We ran RPA@PBEsol on ZrSe (P63/mmc) (remark: doubtful: it includes the strain energy of another functional's geometry) and found that its enthalpy of formation is -1.48 eV atom⁻¹.
We ran N12 on K2ZrTaS6 (Fm-3m) and found that its enthalpy of formation is -1.00 eV atom⁻¹.
When Al4ZrGeO10 (Amm2) is calculated with SevenNet-l3i5 (machine-learned potential), the enthalpy of formation is -2.75 eV atom⁻¹.
We ran TM on C12H32N2Se9 (C2) (remark: doubtful: it includes the strain energy of another functional's geometry) and found that its enthalpy of formation is -0.08 eV atom⁻¹.
We ran PET-OMat-S+D3(BJ) (machine-learned potential) on lithium selenogallate (Ibam) and found that its enthalpy of formation is -0.83 eV atom⁻¹.
We ran DFT (r2SCAN) on Rb2K2ZnP2 (R-3m) and found that its enthalpy of formation is -0.50 eV atom⁻¹.
We ran DFT (LDA) on C26H8Cl2F14N2O4 (P-1) and found that its enthalpy of formation is -0.78 eV atom⁻¹.
When ScHfNi4Si2 (Amm2) is calculated with SevenNet-0 (machine-learned potential), the enthalpy of formation is -0.74 eV atom⁻¹.
We ran PET-OMAD-S (machine-learned potential) on Mg3La4Ge (P4/mmm) and found that its enthalpy of formation is -0.35 eV atom⁻¹.
We ran DFT-PBEsol on Ti4FeRh (P4/mmm) and found that its enthalpy of formation is -0.45 eV atom⁻¹.
We ran optB88-vdW on Nb5S2 (I4/mmm) (remark: doubtful: it includes the strain energy of another functional's geometry) and found that its enthalpy of formation is -0.64 eV atom⁻¹.
We ran r2SCAN+rVV10 on Mn2FePd9 (P-3m1) and found that its enthalpy of formation is -0.31 eV atom⁻¹.
When KrF3 (P21/c) is calculated with PET-MAD-S 1.6+D3(BJ) (machine-learned potential), the enthalpy of formation is -0.03 eV atom⁻¹.
We ran PET-OMAD-S (machine-learned potential) on TiZrCN (P4/mmm) and found that its enthalpy of formation is -1.44 eV atom⁻¹.
When ScAu6Bi (P4/mmm) is calculated with DFT-PBEsol, the enthalpy of formation is -0.25 eV atom⁻¹.
We ran DFT (LDA) on MoSeTe (P-1) (remark: doubtful: it includes the strain energy of another functional's geometry) and found that its enthalpy of formation is -0.46 eV atom⁻¹.
We ran r2SCAN+SOC on La4PtSeS2 (Imma) (Imma order with 46% unlike pairs) (remark: doubtful: it includes the strain energy of another functional's geometry) and found that its enthalpy of formation is -2.06 eV atom⁻¹.
We ran r2SCAN+rVV10 on Pd4NiAgIn6 (I4/mmm) and found that its enthalpy of formation is -0.39 eV atom⁻¹.
We ran r2SCAN+D3(BJ) on ordered Mg0.25Hg0.5Zn0.25O (Pmm2) and found that its enthalpy of formation is -1.13 eV atom⁻¹.
When K2CuAuI6 (I4/mmm) is calculated with DFT (r2SCAN), the enthalpy of formation is -0.88 eV atom⁻¹.
We ran MACE-MPA-0 (machine-learned potential) on MoPd4 (I4/m) and found that its enthalpy of formation is -0.09 eV atom⁻¹.
When SrPbZr3O8 (Cm) is calculated with DFT (LDA) (remark: doubtful: it includes the strain energy of another functional's geometry), the enthalpy of formation is -3.37 eV atom⁻¹.
When Al3B3N4P2 (P3m1) is calculated with PET-MAD-S 1.6 (machine-learned potential) (remark: doubtful: it includes the strain energy of another functional's geometry), the enthalpy of formation is -0.63 eV atom⁻¹.
When Sc2CrCo3 (R-3m) is calculated with AM05, the enthalpy of formation is -0.27 eV atom⁻¹.